First-principles data

compound	symmetry	method	E$_{f}$ [eV atom⁻¹]
C$_{30}$H$_{24}$MnN$_{4}$O$_{8}$	P-1, #2	r²SCAN+rVV10	-0.31
BiKO$_{6}$Te	P312, #149	DFT (r2SCAN)	-1.21